Relaxed structures from a DFT study of Ga on Si's site near the interface of Si4O5N2 on Si(001)

They can include metastable forms and reference structures, such as a clean host or a free molecule. Learned potentials proposed many of the starting structures, and made any amorphous part.

A periodic cell (GaH6N22O54Si153, charge -1), relaxed in r2SCAN:
236
Lattice="11.5491 0 0 0 11.5491 0 -0.5436 -0.5228 28.8671" pbc="T T T"
O 10.933 7.299 0.158
Si 2.065 3.821 0.31
O 0.38 11.27 0.361
O 3.257 11.278 0.387
Si 9.338 3.746 0.548
Si 10.287 11.387 0.541
O 5.209 6.053 0.573
Si 4.585 7.545 0.641
Si 4.91 11.267 0.645
Si 5.103 3.328 0.743
Si 9.489 7.415 0.992
Si 2.287 7.512 1.016
O 1.643 2.46 1.085
Si 1.811 11.167 1.206
O 5.552 8.089 1.835
Si 9.488 1.732 1.867
Si 5.471 5.232 2.01
Si 1.807 5.486 2.04
Si 9.538 9.535 1.976
Si 5.394 1.512 2.102
Si 9.395 5.461 2.186
Si 5.527 9.672 2.299
Si 1.693 1.542 2.435
Si 1.806 9.266 2.424
Si 7.503 1.689 3.271
Si 11.396 5.522 3.418
Si 7.405 5.568 3.388
Si 7.605 9.623 3.408
Si 11.22 1.766 3.536
Si 3.659 5.56 3.5
Si 11.313 9.396 3.54
Si 3.653 1.726 3.66
Si 3.683 9.541 3.754
Si 7.473 3.627 4.732
Si 7.484 7.568 4.701
Si 11.334 7.442 4.831
Si 7.532 11.454 4.833
Si 3.682 3.694 4.924
Si 11.348 3.68 4.878
Si 3.698 7.492 4.892
Si 11.306 11.363 4.858
Si 3.616 11.428 5.063
Si 9.383 7.496 6.148
Si 1.725 3.67 6.243
Si 5.627 3.658 6.222
Si 9.386 3.684 6.175
Si 1.723 7.509 6.193
Si 5.636 7.526 6.198
Si 5.625 11.39 6.244
Si 9.416 11.396 6.233
Si 1.645 11.406 6.275
Si 1.695 9.446 7.549
Si 9.406 9.436 7.536
Si 5.609 1.747 7.596
Si 1.71 1.764 7.617
Si 9.435 1.771 7.578
Si 1.728 5.61 7.59
Si 5.635 5.604 7.569
Si 9.391 5.605 7.559
Si 5.6 9.448 7.57
Si 3.666 1.736 8.925
Si 7.519 1.741 8.95
Si 3.682 5.616 8.926
Si 11.336 5.617 8.933
Si 3.632 9.47 8.885
Si 7.513 9.461 8.936
Si 11.337 9.466 8.909
Si 11.35 1.764 8.961
Si 7.514 5.613 8.97
Si -0.186 -0.176 10.314
Si 3.65 -0.185 10.287
Si 7.512 -0.176 10.328
Si -0.186 3.681 10.298
Si 3.674 3.66 10.266
Si 7.509 3.662 10.284
Si -0.188 7.573 10.281
Si 3.646 7.578 10.269
Si 7.513 7.561 10.305
Si 1.761 3.647 11.638
Si 9.427 3.632 11.62
Si 5.588 3.671 11.633
Si 5.567 7.647 11.626
Si 9.453 7.598 11.64
Si 1.754 -0.181 11.689
Si 5.555 -0.172 11.668
Si 9.447 -0.165 11.687
Si 1.733 7.55 11.665
Si 9.473 5.602 12.844
Si 5.529 5.68 12.851
Si 5.559 1.748 13.02
Si 1.749 5.575 12.965
Si 1.741 1.746 13.061
Si 9.438 1.752 13.058
Si 1.794 9.457 13.087
Si 5.609 9.517 13.12
Si 9.444 9.489 13.083
Si 7.509 5.77 14.041
Si -0.22 5.43 14.247
Si 3.69 5.661 14.309
Si -0.188 1.705 14.44
Si 7.478 1.72 14.385
Si 3.673 1.807 14.436
Si -0.159 9.422 14.411
Si 3.707 9.456 14.531
Si 7.553 9.624 14.522
Si 7.328 3.856 15.285
Si -0.127 7.356 15.522
Si 7.529 7.544 15.588
Si 3.614 3.8 15.75
Si -0.184 -0.228 15.822
Si 3.742 -0.101 15.817
Si -0.263 3.609 15.834
Si 3.739 7.465 15.866
Si 7.632 -0.012 16.064
Si 9.071 3.858 16.744
Si 5.626 4.447 16.8
Si 9.487 7.076 16.769
Si 1.691 6.866 16.91
Si 1.757 0.198 17.016
H 1.739 1.696 17.007
Si 5.783 6.8 16.951
Si 1.704 4.365 17.062
Si 5.591 -0.036 17.309
N 9.285 5.424 17.412
Si 9.691 -0.022 17.501
O 8.309 2.752 17.767
O 1.395 7.841 18.203
O 5.377 10.116 18.205
O 6.053 3.961 18.346
N 5.662 1.353 18.421
N 9.776 7.632 18.4
O 1.983 3.708 18.547
O 6.286 6.986 18.506
O 9.49 10.232 18.455
O 10.236 1.12 18.579
Si 6.912 2.605 18.605
Si 9.699 6.008 18.948
Si 1.855 -0.042 19.344
Si 9.398 8.932 19.413
O 11.134 5.446 19.453
N 3.572 -0.097 19.604
O 3.438 8.669 19.555
Si 4.444 9.948 19.551
Si 1.827 8.375 19.659
Si 4.551 1.328 19.785
Si 7.139 7.077 19.89
N 1.053 1.489 19.958
Si 1.926 3.044 20.032
N 7.807 8.681 20.003
N 1.191 9.989 19.982
Si 10.877 1.316 20.085
O 7.423 2.342 20.105
N 8.483 5.941 20.122
N 3.495 2.534 20.559
O 1.372 7.109 20.651
O 10.398 9.004 20.738
O 7.583 -0.271 20.778
Si 0.446 5.718 20.814
O 5.434 9.728 20.809
O 10.64 -0.03 20.94
H 6.138 6.856 20.932
O 10.168 2.486 20.96
O 1.324 4.304 20.964
Si 7.042 9.776 21.059
Si 7.071 1.209 21.234
Si -0.062 10.161 21.151
N 5.388 1.171 21.327
Si 9.018 5.682 21.738
N 10.751 5.927 22.012
H 2.929 0.532 22.076
Si 3.904 1.625 22.065
O 8.621 4.188 22.205
Si 9.26 2.709 22.322
O 8 1.678 22.467
O 8.104 6.756 22.536
O 7.368 9.334 22.592
O 0.676 10.26 22.59
Si 7.263 7.885 23.323
O 5.67 7.532 23.353
O 3.995 2.065 23.625
O 10.128 2.57 23.654
H 1.198 4.736 23.73
Si 10.98 6.236 23.706
O 10.807 7.808 24.106
Si 1.018 10.899 24.075
N 0.915 5.574 24.224
O 2.496 0.001 24.343
O -0.062 0.496 24.312
H 7.147 4.407 24.34
O 3.277 8.222 24.303
O 9.654 5.592 24.408
Si 4.737 7.608 24.675
Si 3.594 1.07 24.897
N 7.862 7.817 24.922
Si 10.604 1.698 24.952
N 7.14 5.033 25.131
N 0.891 9.557 25.116
O 4.637 6.114 25.336
Si 8.425 6.147 25.308
O 4.906 0.277 25.423
Si 10.92 8.832 25.375
O 9.792 9.982 25.445
Si 2.23 8.599 25.512
O 9.312 0.997 25.678
N 5.41 8.685 25.839
O -0.092 2.598 25.921
Si 1.364 5.654 25.899
Si 7.095 8.9 26.049
N 7.296 10.626 26.047
O 3.072 2.02 26.087
Si 5.768 5.223 26.125
O 1.878 7.169 26.158
Si 8.934 -0.454 26.276
O 2.519 4.56 26.264
O 2.986 9.471 26.635
Si 5.931 -0.035 26.667
N 5.141 3.747 26.736
O 10.888 8.046 26.777
Si 3.439 3.393 26.903
N 0.046 5.415 26.91
N 8.907 6.219 26.928
Si 4.462 9.154 27.179
O 6.472 1.357 27.29
O 6.318 6.104 27.385
Si 10.51 6.577 27.402
Ga -0.048 3.586 27.461
O 7.486 8.435 27.564
Si 6.081 2.821 27.909
Si 7.66 6.839 27.93
N 5.091 10.589 27.909
O 9.226 11.025 27.878
O 4.35 7.935 28.223
O 9.991 3.192 28.397
O 7.436 3.474 28.505
H 1.222 7.275 28.538
N 3.147 3.129 28.598

A periodic cell (GaH6N22O54Si153, charge -1), relaxed in r2SCAN:
236
Lattice="11.5491 0 0 0 11.5491 0 -0.5436 -0.5228 28.8671" pbc="T T T"
O 10.855 7.122 0.275
O 0.445 11.35 0.354
O 3.353 11.335 0.378
O 5.097 6.039 0.603
Si 4.517 7.557 0.629
Si 10.358 11.474 0.554
Si 2.231 3.428 0.715
Si 9.356 3.948 0.68
Si 5 11.286 0.651
Si 5.276 3.272 0.892
Si 2.226 7.549 1.054
Si 9.437 7.464 1.092
Si 1.894 11.339 1.175
O 5.531 8.09 1.8
Si 9.665 1.852 1.856
Si 1.792 5.466 2.044
Si 9.59 9.614 1.993
Si 5.448 5.268 2.05
Si 5.566 1.457 2.202
Si 1.906 1.778 2.347
Si 5.557 9.666 2.288
Si 9.3 5.564 2.38
Si 1.848 9.399 2.415
Si 7.66 1.738 3.302
Si 7.635 9.651 3.408
Si 11.411 1.86 3.485
Si 3.634 5.559 3.533
Si 7.315 5.631 3.51
Si 11.402 5.562 3.461
Si 11.368 9.462 3.551
Si 3.775 1.705 3.702
Si 3.723 9.56 3.764
Si 7.618 -0.067 4.841
Si 7.495 3.654 4.781
Si 11.371 7.5 4.841
Si 7.491 7.633 4.763
Si 11.386 11.444 4.83
Si 3.722 3.688 4.95
Si 11.393 3.718 4.905
Si 3.715 7.509 4.902
Si 3.684 11.425 5.1
Si 9.423 3.705 6.194
Si 1.75 7.54 6.212
Si 9.42 7.534 6.163
Si 5.64 7.568 6.233
Si 9.497 11.431 6.228
Si 1.765 3.688 6.267
Si 5.652 3.667 6.263
Si 1.696 11.431 6.283
Si 5.696 11.417 6.257
Si 9.457 9.471 7.541
Si 1.736 1.781 7.633
Si 5.633 1.758 7.625
Si 9.46 1.79 7.59
Si 1.761 5.634 7.602
Si 5.661 5.629 7.584
Si 9.431 5.633 7.566
Si 1.722 9.474 7.563
Si 5.63 9.485 7.596
Si 3.685 1.748 8.944
Si 3.709 5.636 8.94
Si 11.366 5.633 8.945
Si 3.655 9.499 8.899
Si 7.553 9.483 8.939
Si 11.369 9.483 8.928
Si 7.546 1.753 8.963
Si 11.372 1.777 8.972
Si 7.547 5.632 8.973
Si -0.171 -0.161 10.327
Si 3.658 -0.168 10.306
Si 7.531 -0.164 10.337
Si -0.169 3.693 10.305
Si 3.69 3.675 10.274
Si 7.53 3.678 10.284
Si -0.166 7.585 10.293
Si 3.668 7.598 10.275
Si 7.543 7.579 10.305
Si 9.441 3.639 11.623
Si 1.775 3.652 11.644
Si 5.606 3.68 11.63
Si 9.471 7.606 11.648
Si 5.591 7.66 11.623
Si 1.762 -0.171 11.703
Si 5.568 -0.164 11.669
Si 9.46 -0.157 11.696
Si 1.753 7.558 11.671
Si 9.479 5.606 12.845
Si 5.542 5.687 12.844
Si 5.568 1.755 13.012
Si 1.755 5.579 12.967
Si 1.744 1.754 13.072
Si 9.442 1.759 13.062
Si 1.801 9.462 13.09
Si 5.618 9.524 13.118
Si 9.45 9.496 13.089
Si 7.514 5.769 14.041
Si -0.218 5.423 14.245
Si 3.701 5.658 14.298
Si -0.192 1.702 14.446
Si 7.475 1.718 14.382
Si 3.684 1.808 14.43
Si -0.153 9.417 14.411
Si 3.713 9.457 14.526
Si 7.552 9.631 14.522
Si 7.315 3.85 15.279
Si -0.137 7.349 15.514
Si 7.516 7.549 15.579
Si 3.615 3.797 15.741
Si -0.193 -0.238 15.82
Si 3.745 -0.101 15.808
Si -0.274 3.603 15.838
Si 3.734 7.462 15.847
Si 7.613 -0.009 16.066
Si 9.05 3.845 16.74
Si 5.618 4.445 16.8
Si 9.468 7.076 16.755
Si 1.688 6.841 16.879
Si 5.766 6.799 16.936
Si 1.754 0.22 16.988
H 1.735 1.717 16.958
Si 1.703 4.35 17.052
Si 5.57 -0.037 17.324
N 9.246 5.422 17.383
Si 9.665 -0.042 17.488
O 8.289 2.751 17.778
O 1.388 7.811 18.168
O 5.354 10.116 18.22
O 6.037 3.959 18.348
N 5.626 1.351 18.435
N 9.732 7.623 18.392
O 9.422 10.22 18.444
O 1.996 3.701 18.538
O 6.241 7.003 18.494
O 10.22 1.095 18.561
Si 6.887 2.596 18.612
Si 9.647 5.995 18.923
Si 1.836 -0.038 19.305
O 11.086 5.419 19.405
Si 9.355 8.922 19.407
N 3.542 -0.104 19.619
Si 1.795 8.368 19.617
O 3.407 8.661 19.551
Si 4.414 9.94 19.563
Si 4.516 1.325 19.808
N 1.031 1.489 19.933
Si 7.089 7.065 19.881
N 1.144 9.983 19.876
Si 1.905 3.044 20.027
N 7.776 8.656 20.026
Si 10.857 1.303 20.065
O 7.39 2.306 20.11
N 8.417 5.906 20.084
N 3.467 2.537 20.585
O 1.317 7.106 20.615
O 10.379 9.002 20.706
O 7.54 -0.31 20.815
Si 0.393 5.71 20.763
O 5.395 9.701 20.825
O 10.637 -0.038 20.937
O 10.12 2.472 20.915
O 1.281 4.311 20.934
H 6.084 6.835 20.919
Si 7.002 9.735 21.095
Si -0.062 10.147 21.091
Si 7.029 1.177 21.243
N 5.348 1.158 21.348
Si 8.949 5.65 21.695
N 10.68 5.932 21.939
H 2.877 0.56 22.095
Si 3.875 1.629 22.103
O 8.578 4.163 22.19
Si 9.216 2.683 22.279
O 7.963 1.654 22.465
O 8.047 6.713 22.518
O 0.803 10.222 22.461
O 7.304 9.276 22.628
O 5.661 7.427 23.434
Si 7.242 7.825 23.366
O 10.098 2.524 23.592
Si 10.82 6.481 23.564
O 3.997 2.027 23.681
O 10.512 8.1 23.664
H 1.516 5.648 23.99
Si 1.07 10.854 23.959
O -0.127 0.352 24.111
O 2.504 -0.017 24.343
H 7.017 4.505 24.345
O 9.634 5.722 24.404
N 0.712 6.122 24.366
O 3.279 8.127 24.381
Si 10.643 1.595 24.804
Si 4.738 7.52 24.765
Si 3.66 0.978 24.935
N 7.865 7.777 24.967
N 0.903 9.5 24.975
Si 10.882 8.833 25.085
N 7.121 5.002 25.22
O 5.011 0.164 25.34
O 4.605 6.035 25.438
Si 8.415 6.121 25.39
Si 2.253 8.65 25.549
O 0.108 2.447 25.634
O 9.837 9.936 25.57
O 9.394 0.963 25.66
N 5.427 8.638 25.886
Si 0.605 6.481 26.05
Si 7.114 8.871 26.081
N 7.35 10.591 26.064
Si 5.747 5.174 26.242
O 10.974 7.636 26.156
Si 8.974 -0.46 26.308
O 3.266 1.758 26.281
O 1.935 7.319 26.429
O 2.424 4.174 26.526
Si 5.983 -0.063 26.645
O 3.036 9.632 26.559
Ga 0.697 3.571 26.877
N 5.169 3.685 26.88
N 0.036 5.29 27.046
N 8.835 6.069 27.036
Si 3.507 3.173 27.104
Si 4.458 9.19 27.18
O 6.521 1.326 27.275
O 6.259 6.104 27.491
O 7.529 8.406 27.588
O 9.242 -0.455 27.913
Si 10.19 5.512 27.91
N 5.153 10.591 27.911
Si 6.165 2.758 27.975
Si 7.629 6.823 28.003
O 4.25 7.987 28.229
O 0.64 2.592 28.418
O 7.555 3.396 28.493
O 9.97 4.035 28.595
H 1.048 7.326 28.634
N 3.259 2.867 28.828

A periodic cell (GaH6N22O54Si153, charge -1), relaxed in r2SCAN:
236
Lattice="11.5491 0 0 0 11.5491 0 -0.5436 -0.5228 28.8671" pbc="T T T"
O 10.92 7.372 0.206
O 3.307 11.327 0.33
O 0.393 11.352 0.325
Si 10.299 11.443 0.488
Si 2.204 3.454 0.615
O 5.174 6.044 0.601
Si 4.95 11.269 0.624
Si 9.289 3.875 0.654
Si 4.57 7.546 0.654
Si 5.234 3.311 0.828
Si 9.469 7.455 1.025
Si 2.265 7.565 1.01
Si 1.848 11.347 1.131
Si 9.544 1.792 1.832
O 5.552 8.093 1.839
Si 1.758 5.476 1.965
Si 9.534 9.596 1.958
Si 5.49 1.475 2.136
Si 5.465 5.257 2.053
Si 1.859 1.804 2.271
Si 9.311 5.546 2.293
Si 5.526 9.681 2.292
Si 1.813 9.406 2.37
Si 7.579 1.717 3.281
Si 11.351 1.856 3.413
Si 11.385 5.561 3.411
Si 7.606 9.669 3.4
Si 3.604 5.555 3.478
Si 7.344 5.645 3.474
Si 11.329 9.46 3.505
Si 3.712 1.713 3.652
Si 3.676 9.565 3.74
Si 7.481 3.657 4.742
Si 7.47 7.641 4.738
Si 7.567 -0.06 4.838
Si 11.344 7.498 4.801
Si 11.358 11.448 4.782
Si 3.69 3.692 4.909
Si 11.368 3.708 4.851
Si 3.68 7.505 4.863
Si 3.644 11.437 5.066
Si 9.399 7.538 6.137
Si 9.473 -0.107 6.195
Si 1.735 3.685 6.229
Si 5.629 3.675 6.219
Si 9.406 3.703 6.16
Si 1.72 7.539 6.18
Si 5.61 7.566 6.199
Si 5.65 11.419 6.242
Si 1.66 -0.113 6.254
Si 9.409 5.632 7.537
Si 1.699 9.476 7.534
Si 9.436 9.48 7.513
Si 1.714 1.784 7.609
Si 5.61 1.77 7.598
Si 9.445 1.796 7.568
Si 1.734 5.631 7.57
Si 5.636 5.629 7.554
Si 5.598 9.481 7.572
Si 3.666 1.755 8.923
Si 7.526 1.761 8.94
Si 3.685 5.634 8.912
Si 7.524 5.631 8.945
Si 11.345 5.633 8.92
Si 3.63 9.499 8.881
Si 7.529 9.486 8.912
Si 11.348 9.487 8.904
Si 11.355 1.782 8.956
Si -0.184 -0.159 10.309
Si 3.646 -0.164 10.288
Si 7.514 -0.16 10.316
Si -0.184 3.699 10.291
Si 3.673 3.681 10.259
Si 7.513 3.683 10.272
Si -0.182 7.586 10.268
Si 3.649 7.594 10.253
Si 7.524 7.58 10.279
Si 9.427 3.646 11.613
Si 1.761 3.66 11.634
Si 5.588 3.688 11.624
Si 9.455 7.604 11.624
Si 5.574 7.659 11.605
Si 1.752 -0.169 11.688
Si 5.556 -0.16 11.66
Si 9.446 -0.155 11.678
Si 1.738 7.556 11.65
Si 9.472 5.614 12.839
Si 5.53 5.697 12.844
Si 5.555 1.761 13.011
Si 9.434 1.762 13.049
Si 1.746 5.587 12.961
Si 1.736 1.757 13.057
Si 1.796 9.458 13.072
Si 5.607 9.521 13.106
Si 9.439 9.492 13.068
Si 7.508 5.777 14.039
Si -0.224 5.433 14.246
Si 3.687 5.675 14.304
Si -0.195 1.706 14.435
Si 7.472 1.727 14.376
Si 3.667 1.811 14.43
Si -0.159 9.41 14.386
Si 3.705 9.455 14.521
Si 7.548 9.62 14.509
Si 7.323 3.862 15.282
Si -0.135 7.358 15.522
Si 7.525 7.547 15.592
Si 3.602 3.807 15.738
Si -0.192 -0.25 15.791
Si 3.726 -0.104 15.806
Si -0.275 3.607 15.832
Si 3.73 7.472 15.873
Si 7.61 -0.018 16.045
Si 9.059 3.857 16.75
Si 5.611 4.447 16.788
Si 9.482 7.077 16.778
Si 1.677 6.875 16.919
Si 1.736 0.174 17.009
H 1.714 1.673 17.01
Si 5.778 6.798 16.953
Si 1.694 4.37 17.056
Si 5.569 -0.048 17.302
Si 9.671 -0.06 17.45
N 9.287 5.422 17.418
O 8.289 2.751 17.769
O 1.364 7.837 18.22
O 5.359 10.105 18.204
O 6.026 3.952 18.334
N 5.63 1.341 18.411
N 9.773 7.63 18.412
O 9.452 10.224 18.444
O 10.25 1.099 18.485
O 1.978 3.709 18.538
O 6.288 6.958 18.51
Si 6.881 2.594 18.59
Si 9.705 6.004 18.955
Si 1.834 -0.058 19.342
Si 9.377 8.932 19.417
O 11.139 5.448 19.466
Si 4.423 9.932 19.549
N 3.549 -0.114 19.599
O 3.411 8.66 19.55
Si 1.801 8.37 19.677
Si 4.523 1.313 19.781
N 1.036 1.486 19.926
Si 7.14 7.048 19.895
Si 10.856 1.319 19.996
Si 1.915 3.036 20.019
N 7.791 8.657 20.009
N 1.173 9.986 20.021
O 7.37 2.317 20.094
N 8.495 5.923 20.132
N 3.477 2.522 20.555
O 1.362 7.102 20.673
O 7.545 -0.306 20.78
O 10.091 2.508 20.79
Si 0.449 5.702 20.831
O 10.365 9.029 20.752
O 5.406 9.694 20.809
O 10.601 -0.004 20.884
H 6.141 6.818 20.938
O 1.323 4.288 20.963
Si 7.013 9.739 21.068
Si 7.024 1.176 21.217
Si -0.102 10.197 21.163
N 5.347 1.135 21.327
Si 9.032 5.653 21.747
N 10.765 5.881 22.046
H 2.87 0.541 22.075
Si 3.869 1.612 22.067
Si 9.238 2.66 22.194
O 8.633 4.155 22.206
O 7.966 1.663 22.426
O 8.115 6.716 22.548
O 7.333 9.283 22.6
O 0.576 10.361 22.63
Si 7.258 7.831 23.332
O 10.215 2.35 23.408
O 5.673 7.443 23.368
O 3.971 2.048 23.631
Si 10.99 6.16 23.75
H 1.143 4.605 23.855
O 10.827 7.735 24.134
Si 1.027 10.898 24.13
O 2.531 -0.045 24.346
N 0.906 5.479 24.31
O 3.282 8.149 24.303
H 7.144 4.36 24.39
O 9.648 5.53 24.436
O 0.041 0.521 24.566
Si 4.739 7.534 24.689
Si 3.6 1.051 24.912
Si 10.499 1.676 24.857
N 7.864 7.766 24.929
N 0.909 9.504 25.098
N 7.144 4.976 25.191
Si 8.427 6.101 25.34
O 4.928 0.268 25.412
O 4.632 6.05 25.372
Si 10.938 8.788 25.376
O 9.806 9.939 25.414
O 9.206 0.936 25.529
Si 2.244 8.549 25.51
O 11.015 2.846 25.762
N 5.408 8.628 25.836
Si 1.384 5.601 25.983
Si 7.089 8.849 26.048
N 7.291 10.57 26.025
O 3.072 1.975 26.124
Si 5.761 5.168 26.177
O 1.896 7.126 26.176
Si 8.922 11.052 26.216
O 2.509 4.497 26.402
O 2.995 9.438 26.623
Si 5.945 -0.07 26.652
N 5.127 3.697 26.803
O 10.908 8.031 26.795
Si 3.424 3.309 27.018
N 0.092 5.415 27.041
N 8.928 6.204 26.955
Si 4.469 9.12 27.174
O 6.488 1.312 27.296
Ga -0.374 3.626 27.357
O 6.327 6.062 27.422
Si 10.521 6.586 27.464
O 7.484 8.406 27.567
O 9.252 -0.483 27.814
Si 6.126 2.778 27.924
N 5.117 10.554 27.89
Si 7.666 6.816 27.952
O 0.765 2.523 28.227
O 4.356 7.91 28.224
O 7.524 3.427 28.413
H 1.238 7.351 28.523
N 3.233 3.001 28.736
O 10.036 3.787 28.733

A periodic cell (GaH6N22O54Si153, charge -1), relaxed in r2SCAN:
236
Lattice="11.5491 0 0 0 11.5491 0 -0.5436 -0.5228 28.8671" pbc="T T T"
O 10.842 7.121 0.274
O 0.434 11.348 0.35
O 3.341 11.334 0.374
O 5.086 6.038 0.601
Si 4.506 7.555 0.627
Si 4.988 11.284 0.649
Si 10.346 11.473 0.55
Si 2.22 3.428 0.711
Si 9.345 3.947 0.679
Si 5.265 3.27 0.89
Si 2.215 7.548 1.051
Si 9.424 7.463 1.091
Si 1.882 11.338 1.172
O 5.52 8.089 1.797
Si 9.653 1.851 1.854
Si 5.437 5.266 2.048
Si 1.781 5.465 2.041
Si 9.579 9.613 1.991
Si 5.555 1.455 2.2
Si 1.895 1.777 2.343
Si 5.546 9.665 2.285
Si 9.289 5.563 2.378
Si 1.836 9.398 2.412
Si 7.649 1.736 3.299
Si 7.623 9.649 3.405
Si 11.4 1.858 3.483
Si 3.623 5.557 3.53
Si 7.303 5.63 3.507
Si 11.391 5.561 3.458
Si 11.356 9.461 3.548
Si 3.763 1.703 3.699
Si 3.712 9.558 3.761
Si 7.607 -0.068 4.838
Si 7.484 3.653 4.779
Si 11.36 7.498 4.838
Si 7.479 7.632 4.76
Si 11.374 11.442 4.827
Si 3.711 3.687 4.947
Si 11.382 3.716 4.902
Si 3.703 7.508 4.899
Si 3.672 11.423 5.097
Si 9.412 3.703 6.192
Si 1.738 7.537 6.209
Si 9.409 7.532 6.16
Si 5.628 7.566 6.23
Si 9.486 11.429 6.225
Si 1.754 3.687 6.264
Si 5.641 3.666 6.26
Si 1.684 11.429 6.281
Si 5.684 11.415 6.254
Si 9.445 9.47 7.539
Si 1.725 1.779 7.631
Si 5.622 1.756 7.622
Si 9.449 1.788 7.588
Si 1.75 5.632 7.599
Si 5.65 5.627 7.581
Si 9.419 5.631 7.563
Si 1.71 9.472 7.56
Si 5.619 9.483 7.593
Si 3.674 1.746 8.941
Si 3.697 5.634 8.937
Si 11.355 5.631 8.942
Si 3.644 9.498 8.896
Si 7.542 9.481 8.936
Si 11.358 9.481 8.925
Si 7.534 1.752 8.96
Si 11.361 1.775 8.97
Si 7.536 5.63 8.97
Si -0.182 -0.163 10.325
Si 3.646 -0.17 10.303
Si 7.52 -0.165 10.334
Si -0.18 3.692 10.302
Si 3.679 3.673 10.271
Si 7.519 3.676 10.282
Si -0.177 7.583 10.29
Si 3.657 7.596 10.272
Si 7.531 7.578 10.302
Si 9.43 3.637 11.62
Si 1.764 3.651 11.642
Si 5.595 3.679 11.627
Si 9.46 7.604 11.645
Si 5.579 7.658 11.62
Si 1.751 -0.173 11.7
Si 5.557 -0.166 11.666
Si 9.449 -0.159 11.693
Si 1.742 7.556 11.668
Si 9.468 5.604 12.842
Si 5.531 5.686 12.841
Si 5.556 1.754 13.009
Si 1.744 5.578 12.964
Si 1.733 1.752 13.069
Si 9.43 1.758 13.059
Si 1.79 9.46 13.087
Si 5.606 9.523 13.115
Si 9.438 9.494 13.086
Si 7.503 5.768 14.039
Si -0.23 5.421 14.243
Si 3.69 5.657 14.295
Si -0.203 1.701 14.443
Si 7.464 1.717 14.379
Si 3.673 1.806 14.427
Si -0.164 9.416 14.408
Si 3.702 9.456 14.523
Si 7.541 9.63 14.519
Si 7.304 3.849 15.276
Si -0.149 7.348 15.511
Si 7.504 7.548 15.576
Si 3.604 3.796 15.738
Si -0.204 -0.24 15.817
Si 3.733 -0.102 15.805
Si -0.285 3.602 15.835
Si 3.722 7.46 15.845
Si 7.602 -0.01 16.064
Si 9.038 3.845 16.737
Si 5.607 4.444 16.797
Si 9.456 7.075 16.752
Si 1.676 6.84 16.876
Si 5.754 6.799 16.933
Si 1.743 0.219 16.985
H 1.723 1.716 16.955
Si 1.692 4.348 17.049
Si 5.559 -0.038 17.322
N 9.234 5.422 17.38
Si 9.654 -0.043 17.484
O 8.277 2.75 17.775
O 1.376 7.809 18.166
O 5.342 10.115 18.218
O 6.025 3.958 18.344
N 5.614 1.351 18.432
N 9.72 7.622 18.39
O 9.409 10.22 18.441
O 1.985 3.699 18.535
O 6.229 7.003 18.491
O 10.208 1.094 18.557
Si 6.875 2.596 18.609
Si 9.635 5.994 18.92
Si 1.825 -0.039 19.302
O 11.074 5.418 19.402
Si 9.343 8.921 19.404
O 3.396 8.66 19.549
N 3.53 -0.105 19.616
Si 1.784 8.367 19.614
Si 4.403 9.939 19.56
Si 4.504 1.324 19.805
N 1.019 1.488 19.93
Si 7.077 7.064 19.878
N 1.132 9.982 19.873
Si 1.893 3.043 20.024
N 7.764 8.656 20.024
Si 10.845 1.303 20.061
O 7.378 2.306 20.107
N 8.405 5.906 20.082
N 3.455 2.537 20.582
O 1.306 7.105 20.613
O 10.367 9.002 20.703
O 7.529 -0.31 20.813
Si 0.382 5.709 20.76
O 5.383 9.7 20.822
O 10.625 -0.038 20.934
O 10.107 2.472 20.91
O 1.27 4.31 20.93
H 6.073 6.834 20.916
Si 6.99 9.735 21.092
Si -0.074 10.147 21.087
Si 7.018 1.177 21.241
N 5.337 1.157 21.345
Si 8.939 5.65 21.692
N 10.668 5.934 21.935
H 2.865 0.559 22.092
Si 3.863 1.629 22.101
O 8.569 4.164 22.189
Si 9.206 2.683 22.276
O 7.951 1.655 22.462
O 8.037 6.712 22.517
O 0.791 10.222 22.458
O 7.293 9.275 22.626
O 5.65 7.426 23.432
Si 7.232 7.825 23.364
O 10.09 2.52 23.586
Si 10.81 6.483 23.56
O 3.985 2.026 23.678
O 10.498 8.102 23.661
H 1.544 5.741 23.97
Si 1.059 10.853 23.956
O -0.138 0.35 24.111
O 2.493 -0.019 24.341
H 7.007 4.506 24.342
O 9.628 5.723 24.405
N 0.698 6.116 24.365
O 3.267 8.122 24.378
Si 10.631 1.594 24.802
Si 4.728 7.518 24.762
Si 3.648 0.978 24.932
N 7.854 7.777 24.965
N 0.892 9.498 24.971
Si 10.87 8.833 25.083
N 7.112 5.001 25.218
O 4.999 0.165 25.338
O 4.596 6.033 25.434
Si 8.406 6.121 25.389
Si 2.242 8.649 25.546
O 0.095 2.445 25.634
O 9.826 9.937 25.567
O 9.38 0.963 25.656
N 5.415 8.637 25.883
Si 0.592 6.481 26.047
Si 7.102 8.87 26.078
N 7.338 10.59 26.061
Si 5.737 5.173 26.239
O 10.961 7.638 26.157
Si 8.962 -0.459 26.305
O 3.253 1.759 26.278
O 1.924 7.316 26.423
O 2.414 4.176 26.527
Si 5.972 -0.064 26.643
O 3.025 9.63 26.555
Ga 0.687 3.572 26.872
N 5.159 3.684 26.877
N 0.022 5.29 27.043
N 8.823 6.068 27.034
Si 3.496 3.173 27.102
Si 4.447 9.188 27.178
O 6.51 1.324 27.273
O 6.248 6.103 27.488
O 7.516 8.405 27.586
O 9.23 -0.455 27.91
Si 10.179 5.511 27.909
N 5.141 10.589 27.908
Si 6.154 2.757 27.973
Si 7.617 6.822 28.001
O 4.237 7.985 28.225
O 0.629 2.593 28.414
O 7.545 3.394 28.491
O 9.959 4.035 28.595
H 1.037 7.323 28.63
N 3.249 2.865 28.825
